compound & space group & system & theory & remark & result \\
\hline
Sc₂Pd₃Al & P3̄m1 & (101̄0)-oriented surface, t_film = 3.9 Å & HSE06 hybrid DFT & doubtful: it includes the strain energy of another functional's geometry & specific surface energy 1.50 J/m^2 \\
MgYNi₂Ga₂ & P3̄m1 & (101̄0)-oriented surface, t_film = 14.4 Å & DFT (PBEsol) & - & specific surface energy 1.88 J/m^2 \\
RbLiGeF₆ & P312 & (112̄0)-oriented surface, t_film = 10.4 Å & r2SCAN meta-GGA & - & electron affinity 3.05 eV \\
CdSnBi₂ & I4̄2d & (110)-oriented surface, t_film = 4.7 Å & PET-OMAD-S (machine-learned potential) & - & specific surface energy 0.32 J/m^2 \\
In3AlN3As & Pm & Te substituting for As, 1 in 4 & DFT (PBEsol) & - & N(E) within ~0.4 eV of EF 0.192 states/eV per atom \\
Ta3MoAs3P & Cm & - & PET-MAD-S 1.6 (machine-learned potential) & - & min. optical phonon freq. at Γ (imag. as negative) 111.0 cm⁻¹ \\
AgGa₂AsSe₂ & I4̄m2 & (100)-oriented surface, t_film = 4.0 Å & r2SCAN+D4 & - & electron affinity 4.13 eV \\
YNiZnSi₂ & I4̄m2 & - & r2SCAN meta-GGA & - & unit-cell parameter a 3.946 angstrom; c lattice constant 10.06 angstrom; density 5.710 g/cm3; average distance from each atom to its closest neighbor 2.501 angstrom; minimum nearest-neighbour distance 2.357 angstrom \\
MgAs₄ & P2₁/c & - & SCAN+rVV10 & - & photon energy at which the absorption coefficient reaches 10 μm⁻¹ 1.833 eV; 589 nm reflectivity 39.19 %; index of refraction n for 589 nm light 4.196; 589 nm extinction coefficient 0.776; index of refraction n for 193 nm light 1.488; 193 nm extinction coefficient 2.513 \\
CoNi₅ & P6̄m2 & - & r2SCAN meta-GGA & - & bulk modulus B0 219 GPa \\
Bi₂AsSe & R3̄m & neutral Bi vacancy, simulation box of 28 atoms & r2SCAN meta-GGA & - & N(E) within ~0.4 eV of EF 0.422 states/eV per atom \\
WGeSi & Fmm2 & Si-site Ni (site 2 of 3), 1 out of 12 & DFT (PBEsol) & doubtful: it relaxed to a cell whose proportions differ from the given one's by over 8% & substitution energy E_sub 1.07 eV \\
K₂B₂Se₇ & P1̄ & neutral K vacancy, 44-atom simulation cell, with respect to the elemental phases & HSE06 hybrid DFT & doubtful: it includes the strain energy of another functional's geometry & formation enthalpy 3.69 eV \\
LaCoGeN & P4/nmm & - & vdW-DF2 & - & N(E) within ~0.4 eV of EF 0.472 states/eV per atom \\
ordered In₀.₃₇₅Ga₀.₂₅Al₀.₃₇₅P & Pm & - & DFT (PBEsol) & doubtful & εs 12.3 \\
CaPd₇ & Fm3̄m & neutral Ca vacancy, 32-atom supercell, Pd-rich conditions & BEEF-vdW & - & formation enthalpy 0.94 eV \\
Li₃PTe₄ & Pmn2₁ & - & PET-OMat-S (machine-learned potential) & - & Debye temperature ΘD from the average sound velocity 157.5 K \\
HfGaAl & P4/nmm & (100)-oriented surface, t_film = 9.6 Å & OFR2 & doubtful: it includes the strain energy of another functional's geometry & specific surface energy 1.78 J/m^2 \\
IrGe₄ & C2/c & neutral Ir vacancy, 30-atom supercell, Ir-rich conditions & PET-MAD-S 1.6 (machine-learned potential) & doubtful: it relaxed to a cell whose proportions differ from the given one's by over 8% & formation enthalpy 3.51 eV \\
MgTi5N6 & C2/m & Mo substituting for Ti (site 3 of 3), 1 in 15 & HSE06 hybrid DFT & - & N(E) within ~0.4 eV of EF 0.222 states/eV per atom \\
Fe8Al2Si & C2/m & (100) surface, 5.0 Å film & DFT (PBEsol) & - & magnetic moment per atom 1.67 μB per atom \\
Sc4Ag2ZnGa & R-3m & Ta substituting for Sc (next to 4 Ag, 3 Ga and 1 Zn), 1 in 16 & r2SCAN+SOC & - & N(E) within ~0.4 eV of EF 0.770 states/eV per atom \\
Ti3In & Fm-3m & neutral Ti vacancy (next to 8 Ti), 32-atom cell, Ti-rich & BEEF-vdW & doubtful: it includes the strain energy of another functional's geometry & formation enthalpy 1.12 eV \\
Au₂SiTe₄ & I4̄2m & (101)-oriented surface, t_film = 10.4 Å & r2SCAN meta-GGA & - & average distance from each atom to its closest neighbor 2.562 angstrom; separation of the film's two opposite outermost atomic planes 9.354 angstrom; minimum nearest-neighbour distance 2.490 angstrom \\